DFT results

ordered Rb₂LiGa₀.₁₂₅Al₀.₈₇₅H₆ (C2/m, No. 12) by r²SCANh → calculated E_gap with SO coupling 3.39 eV, theoretical density 2.48 g/cc, energy relative to competing phases 7 meV atom⁻¹
ordered GaSb₀.₁₂₅As₀.₈₇₅ (F4̄3m, No. 216) by HSE06 → calculated E_gap with SO coupling 0.71 eV, theoretical density 5.28 g/cc, energy relative to competing phases 18 meV atom⁻¹